Relaxed structures from a DFT study of Si on C's site near the interface of nitrided SiO2 on the polar faces of 4H-SiC

They can include metastable forms and reference structures, such as a clean host or a free molecule. Learned potentials proposed many of the starting structures, and made any amorphous part.

A periodic cell (C165H6N26O124Si245), relaxed in HSE06:
566
Lattice="10.6704 11.089 0 -11.524 11.089 0 -0.4669 -0.38 26.8402" pbc="T T T"
C -3.535 11.793 0.564
C 7.565 11.789 0.561
C 3.289 7.286 0.703
C 0.206 7.944 0.693
C -9.492 13.149 0.738
C 1.607 13.152 0.735
C 2.865 18.382 0.706
C -0.219 19.034 0.693
C -0.965 2.938 0.824
C -4.761 6.516 0.768
C -1.391 14.029 0.822
C -5.186 17.605 0.763
C 1.217 5.058 0.889
N -2.722 8.788 0.912
N 8.377 8.786 0.911
N -5.689 9.567 0.896
N 5.409 9.565 0.894
N -0.55 10.97 0.922
N 10.548 10.97 0.923
N 4.584 12.466 0.949
C 0.792 16.149 0.886
N -1.847 5.823 1.032
N -8.644 10.25 0.968
N 2.454 10.249 0.967
N -6.515 12.467 0.953
N -4.427 14.697 0.997
N 6.672 14.698 0.998
N -7.328 15.373 1.001
N 3.771 15.374 0.998
N -2.273 16.912 1.03
Si -6.068 7.856 1.306
Si 5.028 7.853 1.301
Si 1.994 8.549 1.343
Si -1.049 9.287 1.314
Si -3.991 10.009 1.277
Si 7.106 10.007 1.275
Si -1.792 12.223 1.328
Si 9.306 12.222 1.329
Si 1.568 19.639 1.349
Si -1.475 20.376 1.314
Si 0.767 3.332 1.448
Si 2.947 5.516 1.447
Si -3.05 7.077 1.42
Si -6.956 10.759 1.388
Si 4.143 10.758 1.384
Si -9.944 11.413 1.383
Si 1.154 11.413 1.379
Si -4.84 12.992 1.373
Si 6.259 12.991 1.37
Si -7.762 13.678 1.387
Si 3.337 13.679 1.384
Si 0.342 14.422 1.445
Si 2.523 16.608 1.444
Si -3.476 18.165 1.419
Si -2.319 4.136 1.454
Si -0.159 6.249 1.485
Si -2.746 15.225 1.452
Si -5.68 15.867 1.456
Si 5.419 15.867 1.458
Si -0.584 17.339 1.483
C -6.101 7.776 3.217
C 4.995 7.774 3.214
C 1.994 8.496 3.24
C -0.969 9.239 3.224
C -3.965 10.031 3.203
C 7.132 10.03 3.201
C -1.838 12.223 3.229
C 9.26 12.223 3.231
C 1.568 19.587 3.244
C -1.395 20.328 3.224
C 0.749 3.335 3.313
C -2.262 4.089 3.319
C 2.885 5.565 3.313
C -0.118 6.289 3.335
C -3.117 7.059 3.294
C -6.953 10.735 3.271
C 4.145 10.734 3.267
C -9.943 11.469 3.269
C 1.154 11.469 3.265
C -4.811 12.946 3.261
C 6.288 12.946 3.258
C -7.808 13.681 3.28
C 3.29 13.682 3.275
C 0.322 14.424 3.308
C -2.691 15.178 3.316
C -5.666 15.919 3.32
C 5.433 15.919 3.32
C 2.459 16.656 3.309
C -0.544 17.379 3.332
C -3.544 18.147 3.292
Si 0.303 1.606 3.9
Si 2.456 3.83 3.928
Si -0.547 4.563 3.937
Si -3.537 5.331 3.935
Si 4.585 6.065 3.918
Si 1.593 6.787 3.92
Si -1.406 7.539 3.917
Si -4.396 8.301 3.874
Si 6.7 8.3 3.871
Si -7.386 9.007 3.878
Si 3.711 9.006 3.873
Si 0.725 9.739 3.882
Si -2.256 10.487 3.858
Si 8.841 10.488 3.857
Si -5.245 11.231 3.894
Si 5.853 11.231 3.89
Si -8.234 11.96 3.908
Si 2.863 11.96 3.901
Si -0.124 12.695 3.895
Si -3.115 13.443 3.902
Si 7.984 13.443 3.903
Si -6.095 14.18 3.913
Si 5.005 14.18 3.909
Si 2.03 14.921 3.922
Si -0.975 15.652 3.932
Si -3.965 16.419 3.934
Si 4.16 17.155 3.918
Si 1.166 17.878 3.919
Si -1.833 18.629 3.915
Si 0.298 20.829 3.886
C 0.304 1.61 5.789
C 2.451 3.837 5.81
C -0.544 4.572 5.815
C -3.535 5.328 5.812
C 4.583 6.065 5.803
C 1.59 6.792 5.808
C -1.406 7.539 5.801
C -4.399 8.285 5.78
C 6.697 8.285 5.777
C -7.383 9.007 5.784
C 3.713 9.005 5.779
C 0.73 9.737 5.778
C -2.257 10.481 5.762
C 8.84 10.483 5.761
C -5.245 11.229 5.792
C 5.854 11.23 5.788
C -8.23 11.965 5.8
C 2.867 11.965 5.792
C -0.124 12.698 5.783
C -3.11 13.442 5.792
C 7.99 13.443 5.793
C -6.088 14.184 5.8
C 5.012 14.186 5.793
C 2.025 14.927 5.802
C -0.974 15.662 5.807
C -3.965 16.416 5.812
C 4.158 17.156 5.802
C 1.164 17.883 5.806
C -1.834 18.63 5.799
C 0.304 20.828 5.782
Si 0.74 3.338 6.416
Si -2.26 4.087 6.412
Si 2.88 5.566 6.421
Si -0.125 6.308 6.417
Si -3.115 7.052 6.423
Si -6.099 7.787 6.423
Si 4.997 7.786 6.42
Si 2.011 8.514 6.421
Si -0.976 9.259 6.414
Si -3.965 10.001 6.411
Si 7.134 10.001 6.407
Si -6.952 10.731 6.42
Si 4.146 10.732 6.41
Si -9.939 11.461 6.405
Si 1.158 11.461 6.396
Si -1.831 12.201 6.394
Si 9.268 12.201 6.398
Si -4.813 12.95 6.423
Si 6.285 12.952 6.418
Si -7.792 13.691 6.419
Si 3.308 13.693 6.406
Si 0.311 14.429 6.404
Si -2.688 15.176 6.409
Si -5.669 15.914 6.426
Si 5.43 15.916 6.424
Si 2.453 16.656 6.416
Si -0.552 17.397 6.411
Si -3.542 18.142 6.42
Si 1.585 19.605 6.427
Si -1.402 20.35 6.414
C -1.402 1.108 8.276
C 0.742 3.342 8.298
C -2.264 4.094 8.284
C -5.242 4.827 8.311
C 2.882 5.567 8.301
C -0.128 6.316 8.296
C -3.111 7.048 8.315
C -6.099 7.782 8.314
C 4.997 7.78 8.312
C -9.087 8.516 8.323
C 2.01 8.513 8.319
C -0.972 9.261 8.309
C -3.966 9.998 8.304
C 7.134 9.998 8.299
C -6.953 10.731 8.316
C 4.146 10.73 8.306
C -9.935 11.458 8.284
C 1.163 11.457 8.274
C -1.832 12.196 8.27
C -4.813 12.954 8.311
C 6.286 12.956 8.307
C -7.786 13.697 8.297
C 3.317 13.699 8.279
C 0.311 14.433 8.28
C -2.694 15.181 8.28
C -5.673 15.912 8.314
C 2.456 16.657 8.292
C -0.557 17.403 8.286
C -3.538 18.137 8.311
C -1.399 20.354 8.306
Si -0.999 2.842 8.867
Si -3.96 3.598 8.936
Si 1.168 5.101 8.894
Si -1.825 5.81 8.937
Si -4.819 6.551 8.946
Si -2.682 8.775 8.939
Si 5.429 9.499 8.937
Si 2.438 10.236 8.94
Si -11.635 10.987 8.935
Si -0.542 10.988 8.925
Si -3.532 11.721 8.935
Si 7.566 11.722 8.931
Si -6.522 12.459 8.943
Si 4.576 12.46 8.93
Si -9.484 13.171 8.891
Si 1.616 13.181 8.861
Si -1.427 13.929 8.86
Si -4.388 14.684 8.937
Si 3.724 15.422 8.94
Si 0.742 16.191 8.882
Si -2.251 16.896 8.93
Si -5.244 17.637 8.939
Si -3.105 19.864 8.936
Si -7.804 7.284 8.956
Si 3.292 7.284 8.953
Si 0.3 8.028 8.954
Si -5.671 9.499 8.95
Si -8.662 10.239 8.957
Si -7.376 15.421 8.952
Si -0.13 19.114 8.95
C -1.005 2.841 10.715
C 1.632 13.179 10.706
C -1.434 13.926 10.707
C 0.744 16.205 10.741
C -3.952 3.603 10.829
C 1.169 5.118 10.756
C -1.817 5.809 10.839
C -4.814 6.55 10.84
C -2.679 8.782 10.827
C -5.677 9.489 10.85
C 5.425 9.486 10.834
C -11.627 10.997 10.839
C -0.53 10.997 10.821
C -3.529 11.726 10.832
C 7.569 11.727 10.826
C -6.527 12.462 10.837
C 4.572 12.457 10.825
C -9.474 13.163 10.751
C -4.381 14.69 10.83
C 3.728 15.427 10.843
C -2.246 16.891 10.83
C -5.241 17.634 10.831
C -3.102 19.871 10.827
C -7.811 7.275 10.859
C 3.283 7.281 10.869
C 0.295 8.027 10.878
C -8.668 10.234 10.867
C 2.433 10.227 10.852
C -7.375 15.428 10.863
C -0.142 19.11 10.857
Si 0.737 3.342 11.145
Si 0.312 14.43 11.126
Si -1.382 1.149 11.434
Si -2.224 4.069 11.44
Si -3.101 7.055 11.443
Si 7.129 10.003 11.443
Si 4.151 10.725 11.442
Si 1.176 11.513 11.439
Si -1.806 12.235 11.434
Si -4.817 12.965 11.443
Si 6.279 12.967 11.434
Si 3.284 13.701 11.44
Si -2.651 15.154 11.435
Si -3.525 18.139 11.428
Si -5.228 4.828 11.474
Si 2.844 5.551 11.495
Si -0.117 6.285 11.498
Si -6.106 7.755 11.494
Si 5.001 7.754 11.474
Si -9.107 8.499 11.483
Si 1.998 8.507 11.466
Si -0.982 9.29 11.469
Si -3.97 10.004 11.458
Si -6.951 10.732 11.464
Si -9.929 11.489 11.503
Si -7.816 13.697 11.464
Si -5.652 15.915 11.478
Si 2.422 16.635 11.481
Si -0.542 17.368 11.484
Si -1.399 20.373 11.472
C 0.313 14.418 12.849
C 0.739 3.346 12.868
C -1.364 1.177 13.332
C -3.092 7.065 13.307
N 2.005 8.495 13.335
C -3.976 10.012 13.344
C 7.115 10.011 13.326
C 4.131 10.692 13.333
C 1.204 11.54 13.337
C -1.783 12.258 13.336
C -4.832 12.977 13.311
C 6.259 12.973 13.301
C 3.274 13.715 13.342
C -3.521 18.15 13.291
C -2.185 4.058 13.357
C -5.191 4.834 13.384
C 2.818 5.545 13.44
C -6.127 7.722 13.414
C 4.969 7.718 13.381
C -9.126 8.488 13.367
C -0.973 9.31 13.361
C -6.955 10.72 13.353
C -7.834 13.719 13.371
C -2.614 15.137 13.352
C -5.613 15.926 13.391
C 2.399 16.594 13.415
C -0.552 17.341 13.434
C -1.407 20.405 13.379
C -0.117 6.288 13.45
C -9.928 11.514 13.489
Si 0.364 1.851 13.888
Si -2.686 2.36 13.925
Si 2.211 3.753 13.889
Si -0.364 4.397 13.906
Si -3.438 5.334 13.917
Si -7.411 8.986 13.925
Si 3.71 8.968 13.926
Si 8.809 10.557 13.936
Si 5.832 11.245 13.93
Si -5.26 11.255 13.95
Si 2.914 11.991 13.948
Si -0.044 12.918 13.873
Si -3.106 13.444 13.928
Si 1.791 14.827 13.862
Si -0.789 15.466 13.884
Si -3.85 16.422 13.917
Si -1.425 7.607 14
Si -4.397 8.267 13.972
Si 6.704 8.268 13.952
Si 0.706 9.848 14.041
Si -2.279 10.556 13.96
Si -8.185 11.988 14.003
Si -6.095 14.221 13.99
Si 4.998 14.221 13.982
Si -1.841 18.674 13.951
Si -6.548 5.958 14.053
Si 4.56 5.967 14.055
Si 1.555 6.758 14.12
Si -10.374 9.747 14.063
Si 1.141 17.822 14.074
C 0.742 3.308 15.182
C 0.332 14.38 15.161
H 6.699 8.259 15.431
O -3.179 5.417 15.533
H -4.398 8.265 15.451
O 3.563 8.791 15.519
O -7.61 8.942 15.546
O -3.558 16.551 15.527
O -2.709 2.18 15.562
O -2.567 10.729 15.59
O 8.552 10.733 15.569
O -7.883 12.071 15.625
O 3.234 12.064 15.564
O -3.129 13.276 15.565
O 4.548 5.675 15.69
N -1.654 7.763 15.708
N -5.224 11.512 15.692
N 5.876 11.489 15.666
N -6.148 14.2 15.749
N 4.951 14.187 15.743
O 4.1 16.736 15.69
N -2.014 18.872 15.663
N 0.316 20.516 15.806
N 1.571 6.903 15.863
N 1.205 17.884 15.852
Si -3.602 11.846 16.202
Si 7.492 11.831 16.182
H 0.323 14.34 16.248
H 0.728 3.282 16.269
Si -8.964 8.434 16.279
Si 0.782 10.299 16.261
Si 4.632 12.546 16.262
Si -6.467 12.564 16.29
Si -2.138 6.279 16.424
Si 2.213 8.501 16.42
Si -2.527 17.416 16.425
O -0.74 5.435 16.643
Si -6.51 15.588 16.733
Si 4.545 15.556 16.74
O -1.158 16.537 16.689
Si -1.037 19.869 16.691
Si -0.824 8.797 16.88
Si 0.565 6.293 17.177
Si 0.187 17.348 17.172
O -5.39 16.261 17.7
O -3.298 17.862 17.743
O -0.395 18.773 17.713
O -5.059 5.165 17.753
O -2.897 6.662 17.764
O -0.063 7.646 17.802
O -8.507 8.41 17.805
O 7.464 11.921 17.761
O -3.593 11.953 17.781
O 3.438 14.944 17.808
O -7.599 15.025 17.835
O -1.72 20.796 17.823
O 2.788 8.16 17.899
O -6.622 12.615 17.905
O 4.461 12.561 17.873
O -1.703 9.422 18.142
Si -4.256 6.323 18.545
Si -4.637 17.427 18.522
O 1.12 5.625 18.58
O 0.729 16.75 18.602
O -5.13 7.681 18.703
O 5.965 7.652 18.714
Si 3.503 13.588 18.716
Si -7.54 13.678 18.748
O -0.178 11.493 18.822
O 0.243 0.686 18.856
O 2.042 12.922 18.886
O -9.023 13.072 18.925
Si 10.004 10.477 19.224
Si -8.635 8.861 19.333
O -5.031 10.347 19.331
O 2.092 10.268 19.345
O 5.998 10.303 19.325
O -9.067 10.417 19.322
Si 7.169 11.428 19.261
Si -3.911 11.526 19.296
Si 2.527 8.714 19.386
Si -1.211 10.354 19.359
Si 1.28 11.655 19.511
Si -9.816 11.836 19.552
Si -5.555 8.854 19.738
Si 5.547 8.798 19.779
O 8.544 10.786 19.764
O -2.526 11.043 19.933
O -4.069 16.876 19.92
O -3.702 5.802 19.963
Si 0.654 6.319 20.015
O -7.152 8.82 19.958
Si 0.259 17.468 20.022
O -0.981 6.156 20.129
O 1.431 7.76 20.111
O 3.973 8.705 20.105
O 6.959 12.769 20.128
O -4.207 12.889 20.111
O -1.376 17.288 20.127
O 1.007 18.929 20.076
O 4.097 13.798 20.198
O -6.948 13.875 20.229
O -0.81 20.929 20.575
O -0.484 9.721 20.697
O -2.224 3.852 20.836
Si -2.325 5.481 20.755
Si -2.716 16.6 20.761
O -2.614 14.974 20.897
O 1.001 11.84 21.111
O 6.292 8.435 21.157
O -4.908 8.465 21.157
O -10.07 11.959 21.159
Si -3.236 2.679 21.318
Si -3.658 13.808 21.34
O 1.158 5.603 21.394
O 0.769 16.761 21.394
Si -6.426 13.701 21.744
Si 4.637 13.664 21.712
Si -10.884 10.711 21.831
O 6.05 14.449 21.831
Si 0.18 10.651 21.87
O -5.022 14.496 21.904
O -2.54 6.069 22.236
O -3.444 10.351 22.204
O 7.644 10.403 22.178
O 4.974 12.144 22.172
O -6.088 12.169 22.176
O -2.961 17.235 22.217
O -2.519 1.837 22.505
Si -4.491 9.182 22.524
Si 6.643 9.197 22.519
O -2.963 12.9 22.489
O 3.519 14.195 22.733
O -0.563 0.133 22.757
O -9.854 9.937 22.815
O -0.988 11.232 22.801
O -7.57 14.193 22.756
O 1.223 9.902 22.857
Si 1.273 5.757 22.993
Si -2.561 11.421 23.01
Si 8.545 11.438 23.008
Si 0.859 16.869 22.998
O 5.342 9.804 23.248
O -5.759 9.825 23.282
Si -3.378 6.557 23.504
O 2.323 6.898 23.451
O -3.804 8.096 23.451
O 7.352 8.156 23.485
Si 4.856 11.305 23.548
O 1.391 15.456 23.539
Si -3.789 17.691 23.504
O 1.904 18.005 23.461
O 1.82 4.359 23.558
Si -6.236 11.335 23.554
O -4.697 5.642 23.703
O -5.122 16.792 23.685
O -0.528 17.206 23.747
O -0.106 6.107 23.75
O -7.797 11.306 23.884
O 3.302 11.263 23.909
Si 3.175 3.655 24.044
Si 2.74 14.74 24.026
Si 2.025 10.338 24.196
Si -9.062 10.363 24.168
O -2.908 11.115 24.581
O 8.212 11.115 24.577
O -6.514 7.293 24.669
O 4.569 7.304 24.675
O 4.201 4.67 24.773
Si -5.816 5.838 24.838
Si 5.288 5.859 24.832
O -2.463 6.519 24.816
Si -8.105 7.52 24.794
Si 2.973 7.497 24.793
O 5.724 11.939 24.784
O -5.386 11.97 24.8
O 3.754 15.75 24.774
O -2.883 17.599 24.818
O -8.529 9.054 24.924
O 2.538 9.024 24.956
Si -0.974 6.043 25.11
O -10.006 11.224 25.149
O -8.878 13.626 25.087
O 2.21 13.617 25.062
Si -1.392 17.132 25.111
O -0.049 2.16 25.239
O 1.089 11.214 25.17
O -0.478 13.244 25.238
O -2.822 2.365 25.376
O -3.248 13.462 25.374
O -1.114 4.466 25.495
Si -3.923 11.964 25.527
Si 7.182 11.951 25.522
O -1.526 15.555 25.492
Si 1.428 1.655 25.702
Si 0.999 12.74 25.7
Si -1.36 2.909 25.847
Si -1.784 13.999 25.846
O 2.546 6.686 26.142
O -0.299 7.136 26.141
O 2.123 17.809 26.142
O -0.721 18.228 26.141
O -5.01 5.861 26.23
O -5.426 16.965 26.223
H 0.79 4.683 26.64
H 0.365 15.773 26.637
